Simulation summary

| crystal | case | theory | result |
|---|---|---|---|
| Ti-O acid hydrolysis TS with H3O⁺ in water, Ti(OH)3-OTi(OH)3 cluster model of TiO2 | 2 further explicit waters, etchant at 1 mol/L, hydrolysis; at this point: Ti-O breaks | B3LYP-D4/C-PCM | Ti–O distance to the leaving group 3.054 angstrom; absolute value of the imaginary frequency 68 cm⁻¹ |
| gas-phase Ti(CH3CH(CH3)O)4 + HCOOH → Ti(CH3CH(CH3)O)3(HCOO) + CH3CH(CH3)OH | - | ωB97X-D3(BJ) | distance between the Ti and O atoms of the reacting bond in the first reactant 1.80 angstrom; Mayer bond order (MBO) of the reactive Ti–O bond in the first reactant 0.97; atomic charge of Ti in the first reactant from Hirshfeld population analysis 0.60 e; bond distance d(H–O) (reactant 2, reacting bond) 0.97 angstrom; Mayer's bond order for the reacting hydrogen-oxygen bond in the second-listed reactant 0.95 |